Simulation summary

1. VWS3Se (#156), 8 GPa: r²SCAN+D3(BJ)-ATM DOS near EF (about ±0.4 eV) 0.192 states/eV per atom, spin polarization ratio near the Fermi energy -49.44 %, largest atomic spin magnetic moment 0.847 μB
2. Ga2Sn4BiAs (#39): HSE06 hybrid DFT DOS near EF (about ±0.4 eV) 0.077 states/eV per atom
3. Ti3N2O (#12): DFT (PBEsol) DOS near EF (about ±0.4 eV) 0.433 states/eV per atom, modulus of rigidity (Hill average) 156.7 GPa, Hill-averaged Young's modulus 393.6 GPa, Poisson's ratio νH in the Hill approximation 0.256, isotropic aggregate VP 9.308 km s⁻¹, transverse acoustic velocity vT in polycrystalline form 5.330 km s⁻¹
4. Sc4WMn5 (#123), FM spin arrangement: DFT (PBEsol) DOS near EF (about ±0.4 eV) 1.176 states/eV per atom, largest atomic spin magnetic moment 2.111 μB
5. TaW3S5Se3 (#8): r²SCAN+D3(BJ) DOS near EF (about ±0.4 eV) 0.242 states/eV per atom
6. cubic PuAl3, biaxially strained by +1.5% in the (001) plane: mBEEF DOS near EF (about ±0.4 eV) 0.994 states/eV per atom, largest atomic spin magnetic moment 5.425 μB, E_strain 4.714 meV atom⁻¹, half-trace of the in-plane stress tensor (compression negative) 2.524 GPa
7. Mo4Au3O12 (#204): r2SCAN meta-GGA DOS near EF (about ±0.4 eV) 0.288 states/eV per atom
8. TiGa12 (Im-3): DFT (PBEsol) DOS near EF (about ±0.4 eV) 0.474 states/eV per atom
9. Ca2NiO4 (#139), non-spin-polarized: DFT (PBEsol) DOS near EF (about ±0.4 eV) 0.986 states/eV per atom, ΔE relative to the ferromagnetic (FM) start 8.30 meV per Ni atom
10. Cu3AgAl3 (#146): r2SCAN meta-GGA DOS near EF (about ±0.4 eV) 0.269 states/eV per atom, configurational energy relative to the ordered P1 structure containing 50% unlike pairs 10.80 meV atom⁻¹
11. Hf10PdPt (C2/m), on the lattice of Ti10PdPt: DFT (PBEsol) DOS near EF (about ±0.4 eV) 0.849 states/eV per atom
12. CrMoP2 (P-6m2), P-6m2 order with 6% unlike pairs: DFT (PBEsol) DOS near EF (about ±0.4 eV) 0.527 states/eV per atom, configurational energy relative to the ordered P-6m2 structure containing 12% unlike pairs 3.350 meV atom⁻¹
13. TaAg3Al2 (P63/mmc), on the lattice of TaCu3Al2: HSE06 hybrid DFT DOS near EF (about ±0.4 eV) 0.304 states/eV per atom
14. HfAl2Ta6C6 (#71): OFR2 DOS near EF (about ±0.4 eV) 0.386 states/eV per atom
15. Hf3NbN4 (#15): optPBE-vdW DOS near EF (about ±0.4 eV) 0.308 states/eV per atom
16. Ca2PtRhSi2 (#11): rSCAN DOS near EF (about ±0.4 eV) 0.525 states/eV per atom
17. TiMo2TaS8 (#187): HSE06+D3(BJ) DOS near EF (about ±0.4 eV) 0.195 states/eV per atom
18. NbMo3Se7Te (#156): GFN1-xTB (tight binding) DOS near EF (about ±0.4 eV) 0.378 states/eV per atom
19. TaNb2SiC4 (#156), ordered P3m1 structure with 20% unlike-atom pairs: DFT (PBEsol) DOS near EF (about ±0.4 eV) 0.422 states/eV per atom, configurational energy relative to the ordered P3m1 structure containing 40% unlike pairs 0.193 meV atom⁻¹
20. ordered InGaSn0.5Ge0.5S3 (#38): r²SCAN+SOC DOS near EF (about ±0.4 eV) 0.334 states/eV per atom
21. La2IrO5 (I4/m), at 10 GPa: SOGGA DOS near EF (about ±0.4 eV) 0.542 states/eV per atom
22. VNi2Si3 (#72): DFT-LDA DOS near EF (about ±0.4 eV) 0.564 states/eV per atom
23. Ru6Ag6CuNi3 (#42), shear strain of +2.25% between the [001] and [100] directions: r²SCAN+SOC DOS near EF (about ±0.4 eV) 0.973 states/eV per atom
24. Ni2AuCuSn4 (#162): HSE12s DOS near EF (about ±0.4 eV) 0.320 states/eV per atom
25. FePd3Pt5 (Imm2), no spin: HSE06 hybrid DFT DOS near EF (about ±0.4 eV) 0.809 states/eV per atom, energy relative to the ferromagnetically initialized state 3629 meV per Fe atom
26. ScCoSiC (Pmc21): r²SCAN+rVV10 DOS near EF (about ±0.4 eV) 0.532 states/eV per atom
27. HfScIr2 (#123): DFT (PBEsol) DOS near EF (about ±0.4 eV) 0.701 states/eV per atom, relative energy vs. Fm-3m ordering 6.282 meV atom⁻¹
28. HfMn2AsP (#129): r2SCAN meta-GGA DOS near EF (about ±0.4 eV) 0.535 states/eV per atom, spin polarization ratio near the Fermi energy 16.49 %, largest atomic spin magnetic moment 3.249 μB
29. Co5Mo3 (P4/mmm): BEEF-vdW DOS near EF (about ±0.4 eV) 1.144 states/eV per atom, spin polarization ratio near the Fermi energy -29.02 %, largest atomic spin magnetic moment 1.534 μB
30. Ni6FeIr (P-3m1): BEEF-vdW DOS near EF (about ±0.4 eV) 1.201 states/eV per atom, spin polarization ratio near the Fermi energy -47.28 %, largest atomic spin magnetic moment 2.961 μB
31. Y4RuNi3 (I4/mmm), +1.5% biaxial strain in the (001) plane, other dimensions held: HSE06 hybrid DFT DOS near EF (about ±0.4 eV) 0.499 states/eV per atom
32. IrIn2 (Fddd), -2.25% uniaxial strain along [100], other dimensions held: r2SCAN meta-GGA DOS near EF (about ±0.4 eV) 0.480 states/eV per atom, E_strain 6.366 meV atom⁻¹, uniaxial stress σ (positive in tension) -4.628 GPa